* (ClO2)BF4 (Cc): r2SCAN+rVV10 shifted to the HSE06 gap refractive index at 32° from [001] at a wavelength of 589 nm 1.48, refractive index at 589 nm in a direction 42° from the a axis 1.70, b-axis refractive index at 589 nm 1.77
* hexagonal InCr<sub>3</sub>Se<sub>3</sub> (P6<sub>3</sub>/m): r2SCAN shifted to the HSE06 gap n<sub>o</sub>(589 nm) 3.83, real part of the refractive index for E ∥ c at 589 nm 3.40
* CuHg2TeO6 (C2/m): r2SCAN shifted to the HSE06 gap refractive index at 589 nm in a direction 4° from the a axis 2.27, b-axis refractive index at 589 nm 2.60, refractive index at 589 nm nearly normal to the ab plane 2.62
* triclinic Ni(H<sub>3</sub>PO<sub>4</sub>)<sub>2</sub>(H<sub>2</sub>PO<sub>4</sub>)<sub>2</sub> (P-1): r2SCAN+U+rVV10 shifted to the HSE06 gap refractive index at 34° from [001] at a wavelength of 589 nm 1.55, n(589 nm) at 23° from the b axis 1.59, refractive index at 589 nm in a direction 31° from the a axis 1.61
* tetragonal K<sub>2</sub>YbMgP<sub>2</sub> (P-4m2): r2SCAN shifted to the HSE06 gap + spin-orbit coupling n<sub>o</sub>(589 nm) 2.33, real part of the refractive index for E ∥ c at 589 nm 2.37
* monoclinic Cs<sub>2</sub>HfW<sub>3</sub>O<sub>12</sub> (C2): r2SCAN shifted to the HSE06 gap b-axis refractive index at 589 nm 2.04, index of refraction for a-polarized light (589 nm) 2.10, index of refraction at 589 nm for light polarized perpendicular to the ab-plane 2.15
* Rb2AgNp3O12 (R-3m): r2SCAN shifted to the HSE06 gap + spin-orbit coupling n<sub>o</sub>(589 nm) 2.45, real part of the refractive index for E ∥ c at 589 nm 2.30
* ZrAs8O18 (C2/c): r2SCAN shifted to the HSE06 gap b-axis refractive index at 589 nm 1.88, refractive index at 30° from [001] at a wavelength of 589 nm 1.90, refractive index at 589 nm in a direction 38° from the a axis 1.93
* monoclinic KCuPO<sub>4</sub> (P2<sub>1</sub>): r2SCAN shifted to the HSE06 gap refractive index at 589 nm in a direction 43° from the a axis 1.65, b-axis refractive index at 589 nm 1.70, refractive index at 40° from [001] at a wavelength of 589 nm 1.70
* CsUO2(NO3)3 (R-3c): r2SCAN shifted to the HSE06 gap n<sub>o</sub>(589 nm) 1.70, real part of the refractive index for E ∥ c at 589 nm 1.54
* orthorhombic MgPoO<sub>3</sub> (Pnma): r2SCAN shifted to the HSE06 gap index of refraction for a-polarized light (589 nm) 2.31, b-axis refractive index at 589 nm 2.41, real part of the refractive index for E ∥ c at 589 nm 2.38
* CaSc2HfS6 (R3): r2SCAN shifted to the HSE06 gap n<sub>o</sub>(589 nm) 2.76, real part of the refractive index for E ∥ c at 589 nm 2.79